Simulation summary

At the DFT-HSE06 level, KCuPdF6 (space group P2) shows a size of the largest magnetic moment inside any copper atomic sphere of 0.83 μ_B and a size of the largest magnetic moment inside any palladium atomic sphere of 0.62 μ_B.
At the DFT-HSE06 level, Ni1 O6 Pb2 Pd1 (space group R3) shows a size of the largest magnetic moment inside any nickel atomic sphere of 1.68 μ_B.
According to DFT-HSE06, Fe2 O7 Pt2 (space group Fd-3m) has a size of the largest magnetic moment inside any iron atomic sphere of 4.12 μ_B and a size of the largest magnetic moment inside any oxygen atomic sphere of 0.12 μ_B.
According to DFT-HSE06, Ba2 O4 V1 (space group P21/c) has a size of the largest magnetic moment inside any vanadium atomic sphere of 0.70 μ_B.
According to DFT-HSE06, K1 Li1 Na2 O6 Rh2 (space group C2/m) has a size of the largest magnetic moment inside any rhodium atomic sphere of 0.56 μ_B and a size of the largest magnetic moment inside any oxygen atomic sphere of 0.11 μ_B.
According to DFT-HSE06, Cs3 F9 Na2 V1 (space group C2/m) has a size of the largest magnetic moment inside any vanadium atomic sphere of 0.78 μ_B.
According to DFT-HSE06, Ni1 Np1 O6 Ra2 (space group Fm-3m) has a size of the largest magnetic moment inside any nickel atomic sphere of 1.71 μ_B and a size of the largest magnetic moment inside any neptunium atomic sphere of 1.17 μ_B.
According to DFT-HSE06, Fe1 Mg1 Mo3 O14 V1 (space group P21) has a size of the largest magnetic moment inside any iron atomic sphere of 4.02 μ_B and a size of the largest magnetic moment inside any oxygen atomic sphere of 0.10 μ_B.
According to DFT-HSE06, Cs5CaNi4F15 (space group P63/mmc) has a size of the largest magnetic moment inside any nickel atomic sphere of 1.76 μ_B.
At the DFT-HSE06 level, Mn1 Np1 O6 Sr2 (space group P21/c) shows a size of the largest magnetic moment inside any manganese atomic sphere of 4.13 μ_B and a size of the largest magnetic moment inside any neptunium atomic sphere of 1.28 μ_B.
According to DFT-HSE06, Cr3 Mo1 Na3 O8 (space group C2/m) has a size of the largest magnetic moment inside any chromium atomic sphere of 2.48 μ_B and a size of the largest magnetic moment inside any molybdenum atomic sphere of 1.06 μ_B.
According to DFT-HSE06, Nb2 Se1 Te3 (space group P-6m2) has a size of the largest magnetic moment inside any niobium atomic sphere of 0.67 μ_B.
According to DFT-HSE06, Fe5 O22 P6 (space group P21) has a size of the largest magnetic moment inside any iron atomic sphere of 4.05 μ_B and a size of the largest magnetic moment inside any oxygen atomic sphere of 0.12 μ_B.
At the DFT-HSE06 level, Cr2 O7 Zn2 (space group C2/c) shows a size of the largest magnetic moment inside any chromium atomic sphere of 0.79 μ_B.
According to DFT-HSE06, Co1 O8 Pu2 Zn1 (space group Cmmm) has a size of the largest magnetic moment inside any cobalt atomic sphere of 2.55 μ_B, a size of the largest magnetic moment inside any plutonium atomic sphere of 2.00 μ_B and a size of the largest magnetic moment inside any oxygen atomic sphere of 0.12 μ_B.
According to DFT-HSE06, Fe1 Mg1 O7 P2 (space group P-1) has a size of the largest magnetic moment inside any iron atomic sphere of 3.40 μ_B.
According to DFT-HSE06, Fe8 Mn3 O16 Zn1 (space group R3m) has a size of the largest magnetic moment inside any iron atomic sphere of 4.04 μ_B, a size of the largest magnetic moment inside any manganese atomic sphere of 3.96 μ_B and a size of the largest magnetic moment inside any oxygen atomic sphere of 0.29 μ_B.
At the DFT-HSE06 level, Cl3 Co1 Tl1 (space group P63/mmc) shows a size of the largest magnetic moment inside any cobalt atomic sphere of 2.67 μ_B.
According to DFT-HSE06, Ag7 F12 Mg1 (space group R-3) has a size of the largest magnetic moment inside any silver atomic sphere of 0.31 μ_B and a size of the largest magnetic moment inside any fluorine atomic sphere of 0.14 μ_B.
At the DFT-HSE06 level, F5 Mo1 Zn1 (space group C2/c) shows a size of the largest magnetic moment inside any molybdenum atomic sphere of 1.73 μ_B.
According to DFT-HSE06, CuInTiTe3 (space group Cmcm) has a size of the largest magnetic moment inside any titanium atomic sphere of 0.24 μ_B.
At the DFT-HSE06 level, C2 Fe1 O6 Sr1 (space group P-1) shows a size of the largest magnetic moment inside any iron atomic sphere of 3.48 μ_B.
At the DFT-HSE06 level, H2 Pa2 Te3 (space group Immm) shows a size of the largest magnetic moment inside any protactinium atomic sphere of 0.76 μ_B.
According to DFT-HSE06, B2 O6 Sr2 V1 (space group R-3m) has a size of the largest magnetic moment inside any vanadium atomic sphere of 2.25 μ_B.